Relaxed structures from a DFT study of W on Si's site at the 90° Shockley partial in Si (Fd-3m)

They can include metastable forms and reference structures, such as a clean host or a free molecule. Learned potentials proposed many of the starting structures, and made any amorphous part.

The defect in the dipole's cell (Si575W), relaxed in r2SCAN:
576
Lattice="18.8433 -18.9121 -0.0004 21.0148 18.9121 -0.0003 0 0 15.3992" pbc="T T T"
Si 16.441 -12.999 0.038
Si 23.079 -12.993 0.043
Si 18.659 -12.209 0.034
Si 25.253 -12.16 0.037
Si 11.926 -9.849 0.026
Si 7.475 -6.652 0.046
Si 9.706 -5.784 0.043
Si 30.708 5.79 0.034
Si 32.938 6.661 0.041
Si 26.255 9.058 0
Si 28.494 9.862 0.028
Si 15.161 12.171 0.021
Si 21.751 12.21 0.031
Si 17.333 13.002 0.026
Si 23.966 12.998 0.042
Si 20.999 -16.153 0.093
Si 16.527 -15.363 0.073
Si 9.696 -3.369 0.064
Si 31.768 -2.827 0.058
Si 5.062 -2.747 0.101
Si 37.851 -0.399 0.125
Si 35.533 0.37 0.133
Si 35.323 2.742 0.079
Si 8.646 2.896 0.127
Si 30.695 3.357 0.069
Si 4.333 3.567 0.097
Si 17.226 15.356 0.071
Si 23.865 15.358 0.081
Si 19.402 16.165 0.074
Si 2.468 0.402 0.179
Si 4.728 -0.392 0.254
Si 9.091 0.618 0.53
Si 31.129 -0.608 0.648
Si 11.363 0.627 1.424
Si 28.939 -0.662 1.596
Si 15.752 -0.397 1.696
Si 26.396 -3.624 1.835
Si 13.152 -3.472 1.823
Si 19.904 -3.543 1.837
Si 28.598 -2.952 1.826
Si 15.454 -2.742 1.822
Si 22.14 -2.738 1.833
Si 22.403 -0.387 1.788
Si 18.017 0.391 1.763
Si 24.654 0.409 1.756
Si 18.291 2.74 1.82
Si 24.962 2.754 1.849
Si 11.776 2.909 1.785
Si 20.527 3.546 1.837
Si 13.992 3.592 1.805
Si 14.053 5.931 1.844
Si 21.938 -9.854 1.919
Si 15.292 -9.839 1.924
Si 28.52 -9.799 1.87
Si 17.524 -9.056 1.915
Si 24.133 -9.052 1.912
Si 30.739 -6.792 1.87
Si 17.56 -6.693 1.877
Si 24.15 -6.712 1.877
Si 26.351 -5.953 1.859
Si 32.906 -5.954 1.94
Si 13.086 -5.853 1.877
Si 19.794 -5.902 1.872
Si 27.256 3.497 1.865
Si 20.634 5.905 1.869
Si 27.331 5.873 1.897
Si 16.259 6.7 1.864
Si 22.866 6.698 1.881
Si 9.685 6.797 1.862
Si 16.279 9.045 1.898
Si 22.899 9.061 1.915
Si 11.905 9.804 1.87
Si 25.13 9.848 1.929
Si 18.475 9.851 1.91
Si 18.436 12.207 1.945
Si 17.674 -16.148 2.003
Si 19.875 -15.357 2.007
Si 13.084 -13.017 1.97
Si 19.774 -13.001 1.964
Si 15.311 -12.211 1.958
Si 21.973 -12.207 1.961
Si 10.813 -9.023 1.953
Si 10.827 -6.618 1.956
Si 6.317 -5.884 1.975
Si 32.846 -3.609 1.985
Si 6.244 -3.512 2.012
Si 34.983 -2.751 2.01
Si 8.465 -2.647 2.024
Si 31.946 2.665 2.026
Si 5.435 2.769 2.031
Si 34.168 3.522 2.002
Si 7.565 3.66 2.038
Si 7.506 5.991 1.968
Si 29.591 6.628 1.954
Si 29.609 9.035 1.953
Si 25.106 12.219 1.96
Si 20.632 13.004 1.957
Si 20.522 15.362 1.994
Si 22.72 16.153 2.008
Si 1.368 -0.402 2.078
Si 38.952 0.4 2.053
Si 34.583 -0.408 2.154
Si 5.804 0.423 2.198
Si 8.084 -0.31 2.387
Si 32.309 0.331 2.397
Si 12.38 -0.304 3.421
Si 27.996 0.313 3.543
Si 14.678 0.403 3.598
Si 12.028 -2.645 3.74
Si 19.085 -0.401 3.703
Si 25.721 -0.401 3.659
Si 21.338 0.408 3.719
Si 15 2.747 3.723
Si 17.225 3.532 3.748
Si 10.772 3.756 3.735
Si 18.635 -9.843 3.846
Si 25.222 -9.83 3.842
Si 20.85 -9.052 3.84
Si 27.42 -9.057 3.799
Si 14.168 -9.047 3.845
Si 14.199 -6.666 3.807
Si 20.882 -6.694 3.804
Si 27.421 -6.738 3.786
Si 29.641 -6.064 3.786
Si 16.455 -5.902 3.797
Si 23.095 -5.892 3.798
Si 29.64 -3.761 3.76
Si 16.556 -3.539 3.755
Si 23.195 -3.536 3.767
Si 18.818 -2.752 3.759
Si 25.413 -2.749 3.752
Si 28.387 2.659 3.772
Si 21.607 2.759 3.765
Si 23.866 3.551 3.776
Si 17.327 5.888 3.782
Si 23.969 5.913 3.807
Si 10.778 6.061 3.775
Si 12.999 6.735 3.774
Si 19.541 6.693 3.797
Si 26.222 6.685 3.824
Si 13.002 9.055 3.794
Si 19.572 9.053 3.829
Si 15.195 9.839 3.822
Si 21.786 9.848 3.843
Si 20.998 -16.153 3.937
Si 16.547 -15.349 3.926
Si 16.451 -12.989 3.888
Si 23.077 -12.995 3.891
Si 18.666 -12.203 3.884
Si 25.251 -12.163 3.887
Si 11.929 -9.846 3.877
Si 7.474 -6.651 3.895
Si 9.706 -5.784 3.892
Si 9.696 -3.368 3.914
Si 31.764 -2.876 3.937
Si 5.063 -2.745 3.945
Si 35.35 2.76 3.937
Si 30.72 3.385 3.917
Si 4.333 3.565 3.944
Si 30.713 5.801 3.892
Si 32.945 6.666 3.892
Si 26.253 9.064 3.854
Si 28.493 9.862 3.877
Si 15.163 12.178 3.857
Si 21.753 12.209 3.874
Si 17.34 13 3.876
Si 23.967 12.999 3.888
Si 17.24 15.353 3.922
Si 23.867 15.359 3.925
Si 19.415 16.162 3.93
Si 37.928 -0.394 4.009
Si 2.465 0.402 4.006
Si 8.644 2.896 3.977
Si 4.726 -0.391 4.088
Si 35.668 0.402 4.054
Si 31.31 -0.606 4.382
Si 9.088 0.618 4.38
Si 11.359 0.627 5.273
Si 29.067 -0.618 5.361
Si 15.755 -0.396 5.552
Si 22.418 -0.387 5.641
Si 18.021 0.392 5.626
Si 24.676 0.405 5.608
Si 11.774 2.908 5.635
Si 28.519 -9.803 5.72
Si 30.739 -6.796 5.716
Si 17.561 -6.69 5.728
Si 24.164 -6.697 5.727
Si 13.088 -5.851 5.727
Si 19.794 -5.901 5.725
Si 26.37 -5.929 5.707
Si 26.432 -3.591 5.679
Si 13.153 -3.471 5.674
Si 19.903 -3.542 5.691
Si 28.647 -2.906 5.663
Si 15.456 -2.741 5.675
Si 22.137 -2.737 5.689
Si 18.289 2.742 5.675
Si 24.974 2.752 5.694
Si 20.525 3.546 5.694
Si 27.274 3.488 5.704
Si 13.99 3.593 5.656
Si 14.052 5.931 5.695
Si 20.632 5.906 5.722
Si 27.337 5.869 5.743
Si 16.26 6.695 5.708
Si 22.864 6.699 5.736
Si 9.683 6.793 5.713
Si 16.284 9.038 5.737
Si 11.903 9.801 5.719
Si 13.091 -13.011 5.821
Si 19.785 -12.992 5.814
Si 15.318 -12.206 5.809
Si 21.982 -12.199 5.811
Si 15.295 -9.835 5.775
Si 21.946 -9.845 5.769
Si 17.527 -9.053 5.766
Si 10.815 -9.019 5.803
Si 24.142 -9.04 5.762
Si 10.829 -6.614 5.806
Si 32.917 -5.988 5.793
Si 6.314 -5.878 5.822
Si 32.861 -3.655 5.836
Si 7.503 5.988 5.819
Si 29.594 6.641 5.803
Si 29.608 9.044 5.804
Si 22.897 9.063 5.767
Si 18.479 9.846 5.757
Si 25.127 9.851 5.781
Si 18.446 12.2 5.79
Si 25.103 12.222 5.811
Si 20.642 12.999 5.805
Si 20.539 15.354 5.842
Si 17.695 -16.139 5.855
Si 19.891 -15.347 5.857
Si 6.24 -3.507 5.86
Si 34.989 -2.762 5.856
Si 8.463 -2.646 5.873
Si 1.42 -0.4 5.932
Si 39.037 0.415 5.909
Si 31.96 2.662 5.87
Si 5.43 2.768 5.881
Si 34.18 3.529 5.853
Si 7.561 3.657 5.889
Si 22.734 16.152 5.857
Si 34.624 -0.413 6.013
Si 5.789 0.42 6.046
Si 8.075 -0.31 6.235
Si 32.345 0.322 6.217
Si 12.375 -0.303 7.269
Si 28.086 0.316 7.372
Si 14.671 0.405 7.447
Si 25.787 -0.395 7.498
Si 27.422 -9.052 7.648
Si 27.427 -6.732 7.634
Si 29.646 -6.057 7.631
Si 16.458 -5.898 7.649
Si 23.105 -5.884 7.648
Si 29.656 -3.753 7.604
Si 16.56 -3.536 7.608
Si 23.212 -3.528 7.614
Si 18.825 -2.75 7.615
Si 25.434 -2.737 7.597
Si 12.026 -2.644 7.59
Si 19.108 -0.4 7.561
Si 21.374 0.404 7.584
Si 14.998 2.748 7.573
Si 28.407 2.666 7.619
Si 21.618 2.757 7.616
Si 17.221 3.538 7.599
Si 23.879 3.543 7.627
Si 10.77 3.755 7.585
Si 17.324 5.894 7.634
Si 10.777 6.06 7.626
Si 12.996 6.737 7.626
Si 19.539 6.696 7.649
Si 13 9.058 7.647
Si 16.461 -12.982 7.738
Si 23.079 -12.993 7.743
Si 18.675 -12.197 7.734
Si 25.252 -12.161 7.738
Si 11.932 -9.839 7.726
Si 18.642 -9.838 7.696
Si 25.225 -9.827 7.692
Si 14.172 -9.042 7.696
Si 20.856 -9.046 7.69
Si 14.202 -6.661 7.657
Si 20.89 -6.688 7.653
Si 7.47 -6.641 7.742
Si 9.704 -5.78 7.741
Si 30.721 5.815 7.736
Si 23.973 5.908 7.657
Si 26.225 6.677 7.672
Si 32.953 6.675 7.741
Si 19.572 9.053 7.681
Si 26.254 9.06 7.702
Si 15.205 9.811 7.667
Si 21.785 9.85 7.695
Si 28.488 9.877 7.721
Si 15.185 12.137 7.695
Si 21.753 12.21 7.729
Si 17.351 12.987 7.72
Si 23.967 13.001 7.742
Si 20.999 -16.152 7.794
Si 16.563 -15.341 7.776
Si 9.694 -3.366 7.763
Si 31.792 -2.906 7.776
Si 5.063 -2.746 7.8
Si 37.993 -0.394 7.837
Si 35.371 2.769 7.783
Si 8.643 2.896 7.827
Si 30.734 3.4 7.755
Si 4.333 3.567 7.798
Si 17.259 15.339 7.759
Si 23.867 15.36 7.781
Si 19.431 16.156 7.771
Si 2.469 0.403 7.879
Si 35.765 0.419 7.863
Si 4.729 -0.391 7.953
Si 31.361 -0.633 8.194
Si 9.083 0.617 8.229
Si 11.356 0.626 9.123
Si 29.146 -0.603 9.227
Si 15.749 -0.395 9.397
Si 26.447 -3.578 9.526
Si 13.151 -3.469 9.523
Si 19.92 -3.536 9.542
Si 28.662 -2.884 9.503
Si 15.453 -2.74 9.523
Si 22.163 -2.731 9.543
Si 22.484 -0.386 9.503
Si 18.013 0.395 9.466
Si 24.779 0.393 9.485
Si 18.289 2.744 9.522
Si 24.993 2.748 9.546
Si 11.773 2.907 9.485
Si 20.527 3.548 9.54
Si 13.989 3.592 9.505
Si 14.052 5.93 9.545
Si 15.301 -9.828 9.625
Si 21.948 -9.843 9.62
Si 28.519 -9.799 9.571
Si 17.533 -9.048 9.617
Si 24.145 -9.035 9.612
Si 30.736 -6.781 9.571
Si 17.569 -6.685 9.579
Si 24.172 -6.69 9.577
Si 32.939 -6.039 9.624
Si 19.804 -5.895 9.576
Si 26.378 -5.918 9.556
Si 13.087 -5.849 9.577
Si 32.907 -3.724 9.637
Si 27.287 3.478 9.557
Si 20.632 5.907 9.571
Si 27.342 5.864 9.592
Si 16.258 6.698 9.565
Si 22.865 6.699 9.584
Si 29.586 6.669 9.633
Si 9.684 6.796 9.563
Si 16.282 9.041 9.599
Si 22.898 9.063 9.617
Si 29.604 9.063 9.643
Si 11.9 9.812 9.572
Si 18.478 9.846 9.61
Si 25.129 9.849 9.63
Si 18.443 12.198 9.646
Si 17.686 -16.144 9.714
Si 19.884 -15.351 9.712
Si 13.104 -12.999 9.669
Si 19.783 -12.994 9.667
Si 15.328 -12.197 9.658
Si 21.981 -12.198 9.663
Si 10.814 -9.013 9.65
Si 10.828 -6.611 9.655
Si 6.315 -5.881 9.676
Si 6.241 -3.51 9.714
Si 35.014 -2.78 9.688
Si 8.463 -2.646 9.725
Si 31.986 2.699 9.7
Si 5.433 2.769 9.733
Si 34.202 3.543 9.702
Si 7.563 3.659 9.74
Si 7.505 5.991 9.67
Si 25.104 12.221 9.662
Si 20.638 13.001 9.659
Si 20.533 15.357 9.699
Si 22.728 16.153 9.713
Si 1.398 -0.4 9.802
Si 34.762 -0.415 9.799
Si 39 0.407 9.792
Si 5.797 0.422 9.903
Si 32.551 0.382 9.876
Si 8.079 -0.31 10.089
Si 12.375 -0.304 11.119
Si 14.671 0.404 11.295
Si 12.026 -2.645 11.44
Si 19.098 -0.399 11.394
Si 25.917 -0.403 11.393
Si 28.309 0.277 11.355
Si 21.358 0.406 11.406
Si 14.998 2.748 11.422
Si 17.222 3.537 11.449
Si 10.771 3.755 11.435
Si 18.64 -9.841 11.547
Si 25.228 -9.821 11.542
Si 14.173 -9.039 11.544
Si 20.857 -9.046 11.541
Si 27.424 -9.044 11.498
Si 14.203 -6.66 11.506
Si 20.897 -6.686 11.504
Si 27.431 -6.721 11.486
Si 29.644 -6.024 11.488
Si 16.458 -5.898 11.496
Si 23.115 -5.879 11.5
Si 29.629 -3.707 11.473
Si 16.559 -3.536 11.453
Si 23.237 -3.522 11.47
Si 31.814 -2.996 11.542
Si 18.822 -2.749 11.457
Si 25.471 -2.73 11.461
Si 28.431 2.659 11.471
Si 21.618 2.758 11.46
Si 23.881 3.545 11.47
Si 17.324 5.893 11.486
Si 23.974 5.909 11.504
Si 10.777 6.06 11.475
Si 12.996 6.736 11.474
Si 19.539 6.696 11.499
Si 26.228 6.677 11.519
Si 13 9.056 11.494
Si 19.571 9.055 11.533
Si 15.199 9.825 11.53
Si 21.785 9.849 11.545
Si 21 -16.152 11.645
Si 16.539 -15.358 11.632
Si 16.449 -12.994 11.591
Si 23.08 -12.991 11.594
Si 18.666 -12.204 11.586
Si 25.254 -12.157 11.588
Si 11.934 -9.833 11.574
Si 7.473 -6.649 11.597
Si 9.705 -5.783 11.593
Si 9.694 -3.367 11.614
Si 35.341 2.736 11.648
Si 30.71 3.471 11.555
Si 4.335 3.568 11.648
Si 30.714 5.861 11.553
Si 32.953 6.686 11.583
Si 26.255 9.059 11.551
Si 28.492 9.866 11.578
Si 15.17 12.158 11.572
Si 21.752 12.21 11.58
Si 17.344 12.988 11.575
Si 23.966 12.999 11.592
Si 17.246 15.337 11.619
Si 23.866 15.359 11.633
Si 19.417 16.159 11.631
Si 5.062 -2.746 11.652
Si 37.919 -0.398 11.727
Si 2.469 0.402 11.733
Si 8.644 2.895 11.677
Si 31.802 -0.697 11.803
Si 4.729 -0.392 11.804
Si 35.643 0.368 11.804
Si 9.087 0.618 12.081
Si 11.359 0.627 12.973
Si 15.751 -0.396 13.244
Si 29.403 -0.5 13.35
Si 22.439 -0.387 13.321
Si 18.016 0.393 13.311
Si 24.712 0.395 13.279
Si 11.775 2.908 13.334
Si 28.516 -9.803 13.419
Si 30.728 -6.793 13.415
Si 17.561 -6.693 13.426
Si 24.188 -6.675 13.429
Si 13.087 -5.851 13.427
Si 19.795 -5.901 13.421
Si 26.399 -5.891 13.412
Si 13.152 -3.471 13.373
Si 19.909 -3.542 13.384
Si 26.503 -3.54 13.392
Si 28.727 -2.795 13.413
Si 15.454 -2.741 13.371
Si 22.147 -2.735 13.38
Si 18.29 2.742 13.37
Si 24.987 2.744 13.388
Si 20.527 3.547 13.386
Si 27.287 3.476 13.401
Si 13.99 3.593 13.355
Si 14.052 5.931 13.394
Si 20.633 5.907 13.42
Si 27.341 5.859 13.438
Si 16.258 6.699 13.416
Si 22.866 6.699 13.432
Si 9.682 6.794 13.412
Si 11.898 9.804 13.416
Si 13.072 -13.02 13.516
Si 19.783 -12.993 13.516
Si 15.306 -12.217 13.507
Si 21.982 -12.195 13.512
Si 15.289 -9.842 13.474
Si 21.953 -9.838 13.47
Si 17.523 -9.058 13.465
Si 10.814 -9.02 13.502
Si 24.152 -9.025 13.463
Si 10.828 -6.615 13.505
Si 32.904 -5.99 13.498
Si 6.316 -5.883 13.527
Si 32.849 -3.657 13.53
Si 34.98 -2.772 13.54
Si 31.872 2.705 13.478
Si 7.504 5.989 13.519
Si 29.596 6.636 13.497
Si 16.28 9.043 13.453
Si 29.609 9.04 13.503
Si 22.898 9.062 13.466
Si 18.476 9.849 13.462
Si 25.129 9.849 13.479
Si 18.439 12.204 13.5
Si 25.104 12.22 13.512
Si 20.636 13 13.51
Si 17.683 -16.146 13.561
Si 19.882 -15.35 13.56
Si 6.241 -3.511 13.564
Si 8.463 -2.647 13.575
Si 34.328 -0.482 13.64
Si 1.394 -0.403 13.65
Si 38.995 0.405 13.638
Si 5.433 2.767 13.583
Si 34.149 3.512 13.553
Si 7.563 3.657 13.589
Si 20.527 15.355 13.55
Si 22.724 16.151 13.564
Si 5.798 0.421 13.753
Si 8.08 -0.31 13.94
W 31.857 0.296 13.897
Si 12.378 -0.304 14.968
Si 27.984 0.31 15.122
Si 14.674 0.404 15.144
Si 19.095 -0.401 15.242
Si 25.716 -0.4 15.218
Si 27.423 -9.05 15.347
Si 27.429 -6.729 15.337
Si 29.65 -6.056 15.338
Si 16.454 -5.902 15.346
Si 23.099 -5.891 15.345
Si 29.658 -3.752 15.326
Si 16.557 -3.539 15.302
Si 23.204 -3.536 15.309
Si 18.821 -2.752 15.305
Si 25.425 -2.747 15.299
Si 12.027 -2.645 15.289
Si 21.353 0.406 15.251
Si 15 2.747 15.271
Si 28.363 2.654 15.349
Si 21.615 2.757 15.308
Si 17.223 3.536 15.298
Si 23.877 3.544 15.315
Si 10.773 3.756 15.285
Si 17.325 5.892 15.335
Si 10.778 6.061 15.325
Si 12.997 6.738 15.323
Si 19.54 6.696 15.348
Si 12.999 9.058 15.343
Si 18.633 -9.847 15.395
Si 25.226 -9.825 15.391
Si 20.849 -9.053 15.388
Si 14.166 -9.049 15.395
Si 14.199 -6.667 15.356
Si 20.884 -6.694 15.35
Si 23.974 5.908 15.352
Si 26.227 6.676 15.366
Si 19.571 9.054 15.383
Si 15.194 9.835 15.38
Si 21.785 9.849 15.395
